SrRhSi (P4/nmm), lattice parameters set to SrCoSi values
functional: hybrid DFT (HSE06)
electronic density of states near the Fermi level (within about 0.2 eV): 0.399 states/eV per atom

Ca2SiSe5 (Cm)
functional: DFT (PBEsol)
bulk modulus B0: 36 GPa

MgSnN2 (I-42d), +1% uniaxial strain along [100]
functional: PET-MAD-S 1.6 (machine-learned potential)
mean atomic volume: 14.1 Å³ per atom

MnCo5Pd2 (I4/mmm)
functional: hybrid DFT (HSE06)
total magnetic moment per atom: 1.84 Bohr magnetons per atom

CdGaAsS (R3m)
functional: MACE-MPA-0 (machine-learned potential)
mean atomic volume: 25.1 Å³ per atom

CuAl3 (P21/m)
functional: OFR2
electronic density of states near the Fermi level (within about 0.2 eV): 0.328 states/eV per atom

HfSiGe2O8 (Cmmm)
functional: DFT (PBEsol)
electron effective mass m*: 0.33 mₑ

InNiF6 (R-3)
functional: DFT (r2SCAN)
largest atomic spin magnetic moment: 2.248 Bohr magnetons

Li4HfS4 (I-42m)
functional: PBEsol+SOC
theoretical Eg^dir: 3.436 eV

Sc4MgAg (P4/mmm)
functional: MACE-MPA-0 (machine-learned potential)
bulk modulus B0: 50 GPa

TiSi3C4 (P3m1), at a pressure of 7.5 GPa
functional: DFT (PBEsol)
lowest zone-center optical phonon frequency (negative if imaginary): 98.70 cm-1
mean κ_lat (T = 300 K): 130.9 W/m-K
in-plane (⊥ c) lattice thermal conductivity at room temperature: 172.7 W/m-K
κL,c(300 K): 47.21 W/m-K
orientation-averaged phonon thermal conductivity at room temperature for isotopically pure material: 148.7 W/m-K

Nb5Ru (P4/mmm)
functional: HSEsol
mean atomic volume: 16.7 Å³ per atom

Rb2Ag2ThO4 (C2/m)
functional: SevenNet-l3i5 (machine-learned potential)
bulk modulus B0: 48 GPa

Ba4O3 (P-43m)
functional: DFT (r2SCAN)
hole effective mass (harmonic mean over directions): 0.497 mₑ

IrCu2Al (F-43m)
functional: HSE12s
remark: without LO-TO splitting
highest Γ-point phonon frequency: 304 cm-1

Rb2BeCdAs2 (P-4m2)
functional: DFT (r2SCAN)
mean atomic volume: 26.8 Å³ per atom